According to PBE, a (11-20) film of PdAu (thickness ≈ 7 Å, indexed as {110} in the underlying cubic cell, Pt substituted for the outermost Pd) has a theoretical band gap of 0.0 eV. At the HSE06@PBE level, a sheet of YBiSSe2 [R3m] (2 layers) shows a theoretical band gap of 1.1 eV. At the HSE06@PBE level, GaBAs2 [R3m] shows a theoretical band gap of 0.8 eV. At the HSE06 level, the (110) surface plane of clausthalite (PbSe) (17.6-Å-thick slab) shows a theoretical band gap of 1.4 eV. Measurements on bulk PbSe (cubic, Fm-3m) find a band gap of 0.28 eV (298 K). At the PBEsol level, the (10-10) surface of Cd3In [R-3m] (4.8 Å film) shows a theoretical band gap of 0.0 eV. According to PBE, a sheet of NbS2 has a theoretical band gap of 0.0 eV. According to rev-vdW-DF2, the (11-20) surface plane of SnGe5 [P3m1, #156] (H-terminated 4.2 Å slab) has a theoretical band gap of 1.6 eV. According to LAK, RbHg4As3 [P4/mmm] has a theoretical band gap of 0.0 eV.